Computed values

[rev-vdW-DF2] Hf2ZrSSe5 (Cm), freestanding sheet, 1-layer slab: theoretical lowest direct band-gap energy E_dir = 0.713 eV
[DFT (PBEsol)] platinum digermanide (Pnnm), (010) facet, d_slab = 12.4 Å: E_surf = 1.29 J m⁻²